DFT results

compound & space group & method & remark & result \\
\hline
Zr13Nb3N16 & P-6m2 & r2SCAN & - & ΔE$_f$ -1.8 eV atom⁻¹ \\
Hf$_2$V$_3$Re & P6$_3$/mmc & r2SCAN & - & ΔE$_f$ -0.3 eV atom⁻¹ \\
ZnGa2SnN4 & Pc & HSE06 & - & calculated energy band gap 2.2 eV \\
LaMnTi$_2$O$_6$ & P4$_2$/nmc & r2SCAN & the magnetic order is undecided & largest atom-resolved magnetic moment 4.15 μ_B; magnetic polarization J 0.10 T; unsigned degree of spin polarisation at E$_F$ 88 %; E(lowest non-FM order) − E(FM) -4 meV per magnetic atom \\
Sr$_2$Si$_3$O$_8$ & P2$_1$ & G0W0 with the Bethe-Salpeter equation (from r²SCAN) & estimated for the indirect exciton, with the direct one at 7.01 eV & calculated optical band gap (G0W0-BSE) 6.85 eV \\
CoCrO3 & R3c & r2SCAN & - & calculated density 5.83 g/cc; formation energy with respect to competing phases 31 meV/atom; cohesive energy 5.20 eV atom⁻¹ \\
Ru$_3$Zn & Pbcm & r2SCAN & - & calculated density 11.29 g/cc; formation energy with respect to competing phases 115 meV/atom; cohesive energy 5.03 eV atom⁻¹; electronic density of states at the Fermi level N(E$_F$) 0.89 per eV per atom \\
Hf$_2$TiO$_6$ & P2$_1$/c & HSE06 & - & calculated smallest direct gap 4.57 eV; calculated band gap with SOC 4.49 eV \\
Ni2ZnGaGe2 & R3m & PBEsol & - & calculated energy band gap 0.0 eV \\
GdPaSn$_2$V$_8$O$_{28}$ & P$\bar{1}$ & r2SCAN & - & ΔE$_f$ -2.6 eV atom⁻¹ \\
NbCuAlSi & Pmmm & r2SCAN & - & ΔE$_f$ -0.3 eV atom⁻¹ \\
Mo$_3$PtN & Pm$\bar{3}$m & r2SCAN & - & total magnetic moment per atom 0.0 μB per atom \\
GdCu18In9Ga8O36 & P1 & r2SCAN & - & calculated energy band gap 0.9 eV \\
La$_{11}$AgAl$_6$B$_{60}$ & P4/mmm & r2SCAN & - & calculated density 4.63 g/cc; formation energy with respect to competing phases 26 meV/atom; cohesive energy 6.20 eV atom⁻¹; electronic density of states at the Fermi level N(E$_F$) 0.15 per eV per atom \\
Zn(HF)F$_2$·H$_2$O & Cmc2$_1$ & HSE06+D3 & - & calculated energy band gap 6.8 eV \\
Si$_{10}$C$_{10}$F & P$\bar{3}$m1 & r²SCAN+rVV10 & - & ΔE$_f$ -0.5 eV atom⁻¹ \\